Relaxed structures from a DFT study of SiHBr2 adsorbed on Sc/Si-terminated ScSi(010) (axes c < a < b)

They can include metastable forms and reference structures, such as a clean host or a free molecule. Learned potentials proposed many of the starting structures, and made any amorphous part.

A slab (Br2HSc32Si33), relaxed in rev-vdW-DF2 with the first 32 atoms held:
68
Lattice="10.8048 0 0 -0.896 10.7675 0 0 0 25" pbc="T T F"
Sc 0.619 0.673 6
Sc 6.022 0.673 6
Sc 3.096 3.365 6
Sc 8.499 3.365 6
Sc 0.171 6.057 6
Sc 5.574 6.057 6
Sc 2.648 8.749 6
Sc 8.051 8.749 6
Si 3.321 0.673 6.562
Si 8.723 0.673 6.562
Si 0.395 3.365 6.562
Si 5.798 3.365 6.562
Si 2.873 6.057 6.562
Si 8.275 6.057 6.562
Si -0.053 8.749 6.562
Si 5.35 8.749 6.562
Si 4.559 2.019 8.182
Si 9.961 2.019 8.182
Si 1.634 4.711 8.182
Si 7.036 4.711 8.182
Si 4.111 7.403 8.182
Si 9.514 7.403 8.182
Si 1.186 10.095 8.182
Si 6.588 10.095 8.182
Sc 1.858 2.019 8.744
Sc 7.26 2.019 8.744
Sc 4.335 4.711 8.744
Sc 9.738 4.711 8.744
Sc 1.41 7.403 8.744
Sc 6.812 7.403 8.744
Sc 3.887 10.095 8.744
Sc 9.289 10.095 8.744
Sc 4.547 2.005 10.947
Sc 1.598 4.692 10.933
Sc 6.979 4.712 10.922
Sc 4.144 7.399 10.934
Sc 9.509 7.416 10.911
Sc 1.225 10.12 10.928
Sc 9.955 2.01 10.954
Sc 6.619 10.104 10.956
Si 9.66 4.683 11.446
Si 1.847 2.027 11.52
Si 7.248 2.019 11.514
Si 4.285 4.703 11.5
Si 1.456 7.437 11.462
Si 3.928 10.082 11.53
Si 9.33 10.098 11.478
Si 6.829 7.4 11.575
Si 0.139 6.042 12.846
Si 0.663 0.629 13.1
Si 8.421 3.441 13.094
Si 5.514 6.006 13.104
Si 8.131 8.819 13.096
Si 6.054 0.655 13.197
Si 3.03 3.371 13.197
Si 2.703 8.748 13.165
Sc 3.33 0.669 13.6
Sc 5.753 3.363 13.6
Sc 2.759 6.077 13.687
Sc -0.002 8.639 13.673
Sc 8.802 0.769 13.757
Sc 0.245 3.37 13.837
Sc 8.299 6.168 13.831
Sc 5.451 8.684 13.775
Si 0.287 5.977 15.152
H 9.968 7.143 15.2
Br 9.854 1.901 15.947
Br 6.649 7.546 15.919
